Computed values

Within LDA on r²SCAN+rVV10 geometries, an unsupported 6-cation-layer Hf0.5Zr0.5O2 (111) slab cleaved from the monoclinic P21/c phase (Hf and Zr in alternate planes, bare, doped with 1 La for Hf and 1 interstitial H per 49 Å² cell, dopants in the outermost cation layer) (remark: the same calculation in r2SCAN+rVV10 missed its lab check) is found to have a seg. energy w.r.t. mid-film (negative means favorable) of -2.530 eV per La.